{"compound": "BaCa2Si6", "space_group": "R-3", "method": "HSE06", "remark": "doubtful: it includes the strain energy of another functional's geometry", "energy relative to the composition-weighted average of BaSi2 and CaSi2 in their P-3m1 forms [meV atom⁻¹]": 10.47}